## Yb2NiPdSb2 (#115), lattice fixed to that of Yb2PdPtSb2
SevenNet-l3i5 (machine-learned potential) results
bulk elastic modulus: 52 GPa

## PdAuSn2 (P-3m1), at 2 GPa
SevenNet-l3i5 (machine-learned potential) results
bulk elastic modulus: 93 GPa

## VMo2C2 (R-3m)
PBEsol results
bulk elastic modulus: 300 GPa

## ZrPt5Ag2 (#139)
SevenNet-l3i5 (machine-learned potential) results
bulk elastic modulus: 180 GPa

## Fe2Mn (Cmcm)
LDA results
bulk elastic modulus: 342 GPa

## YAu2Ga2 (P4/nmm)
SevenNet-0 (machine-learned potential) results
bulk elastic modulus: 93 GPa

## Nb7Ni (#229)
BEEF-vdW results
bulk elastic modulus: 170 GPa

## Cu5Zn2Al (I4/mmm)
PBEsol results
bulk elastic modulus: 144 GPa

## BaAu2Si (P63/mmc)
PBEsol results
bulk elastic modulus: 67 GPa

## Cs2PtBi2 (#63), lattice fixed to that of Cs2PtSb2
MACE-MPA-0 (machine-learned potential) results
bulk elastic modulus: 21 GPa

## Ba3GeO4 (P4/mmm)
MACE-MPA-0 (machine-learned potential) results
bulk elastic modulus: 61 GPa

## Zn2SnSe4 (#121)
SevenNet-0 (machine-learned potential) results
bulk elastic modulus: 30 GPa

## Mg2Cd3S4Te (#160)
PET-OMat-S (machine-learned potential) results
bulk elastic modulus: 48 GPa

## Pd2AuCoSn4 (#164)
r²SCAN results
bulk elastic modulus: 113 GPa

## RbK4CuBi2 (#166)
r²SCAN results
bulk elastic modulus: 16 GPa

## Heusler TiFe2Sn
PET-OMat-S (machine-learned potential) results
bulk elastic modulus: 174 GPa

## Ca10N4SeS3 (#1)
r²SCAN results
bulk elastic modulus: 64 GPa

## MnFe2Pd2Ni7 (#25)
MACE-MPA-0 (machine-learned potential) results
bulk elastic modulus: 185 GPa

## Nb3Cu (#223), lattice fixed to that of Nb3Au
r²SCAN results
bulk elastic modulus: 133 GPa

## Ca3BiClBr2 (#123)
PBEsol results
bulk elastic modulus: 32 GPa

## GdLi2Au3 (#123)
SevenNet-l3i5 (machine-learned potential) results
bulk elastic modulus: 58 GPa

## Au4CoGa (#65)
MACE-MPA-0 (machine-learned potential) results
bulk elastic modulus: 131 GPa

## C15 HfW2, lattice fixed to that of TaW2
PET-MAD-S 1.6 (machine-learned potential) results
bulk elastic modulus: 227 GPa

## Ca3SbBrCl2 (#123)
BLYP results
bulk elastic modulus: 30 GPa